[scalar-relativistic r2SCAN] isolated neutral Pd–Sn diatomic system, lowest unrestricted SCF solution located (remark: spin-contaminated, so the true ground state's may differ): difference between the numbers of majority- and minority-spin electrons at 0.6 Å = 0.00
[r²SCAN] monoclinic (P21/c) HfO2 with Mg on 3.12% of the cation sites and compensating vacancies on 1.56% of the O sites, clamped to the polar phase's (001) plane at 0% biaxial strain, in its own lowest orientation, one quasi-random Hf31MgO63 cell (remark: not checked against measurements): energy difference from the polar Pca2_1 film, E − E_film(Pca2_1) = -52.9 meV per formula unit
[ωB97M-V//r2SCAN+rVV10] amorphous SiO2 with 4.1 OH/nm², bis(ethylcyclopentadienyl)ruthenium adsorbed on a full inhibitor layer of pivalic acid (bound by tBuCOOH + OH* → C5H9O2* + H2O; 2.8 per nm²), less one molecule per cell,, cell footprint 1.45 nm² (remark: not checked against measurements; one patch of a glass that a learned potential made; the slab has a lower form): adsorption energy for molecular (undissociated) adsorption, negative if favourable = -1.08 eV
[BEEF-vdW on rescaled rev-vdW-DF2 geometries] layer of atomic O on the Al/Ir-terminated IrAl(110) surface, oxygen coverage 5.9 nm⁻² (remark: the same calculation in rev-vdW-DF2 missed its lab check on pure metals): mean adsorption energy per O atom (O taken from gaseous H2O minus H2, negative if exothermic) = -0.53 eV
[B2GP-PLYP-D3(BJ)//ωB97X-D3(BJ)] dissociative electron attachment to gas-phase Si(GeH3)F3 yielding F⁻ and Si(GeH3)F2 (remark: not checked against measurements): thermochemical threshold at 0 K = 3.40 eV
[HISS] interstitial O in loosely packed, low-density amorphous InGaZnO4 (5.53 g/cm³), site hosting a peroxo group at defect charge 0, one O having Zn and In neighbors at 1.96 and 2.13 Å respectively, its partner three In at 2.18, 2.24 and 2.33 Å (remark: a learned potential made the glass; not checked against measurements, and a related check on crystals missed; a single hole may be bound too weakly; one site in one model; includes a lasting rearrangement of the glass): effective two-electron correlation energy (U_eff) = -2.05 eV
[r2SCAN+rVV10] Ru(0001) (clean surface), reaction Hf(NMe2)4 → Hf(NMe2)3* + NMe2* (Hf(NMe2)4 = tetrakis(dimethylamido)hafnium) at a full inhibitor layer of trimethoxy(propyl)silane (bound by Si(nPr)(OMe)3 → SiC6H15O3* + ½ H2; 1.9 per nm²), cell footprint 1.57 nm² (remark: not checked against measurements; from a constrained structure, not a true saddle): energy of the transition state with respect to the separated reactants = 1.89 eV, surface reaction barrier starting from the adsorbed state = 2.68 eV, inhibitor-induced shift in transition-state energy (inhibited minus uninhibited surface, each at its best site) = 5.08 eV
[RPBE] Si_2O≡Si dangling bond near the interface in Si(001)/SiO2/HfO2, 0.6 Å into the Si from interface 1, the upper (001) face of Si against SiO2, total charge 0, reaction: Si-H → bare Si + H on a nearby anion (remark: one path at one site in one model; the same calculation in HSE06 missed its lab check): activation barrier in the forward direction = 3.05 eV